Calculated properties

- KBe4As3 in P4/mmm, no. 123: DFT-r2SCAN theoretical minimum direct band gap 1.26 eV
- MoB2S4 in P-6m2, no. 187: DFT-HSE06 theoretical minimum direct band gap 2.49 eV, theoretical electronic band gap Eg with SOC included 2.01 eV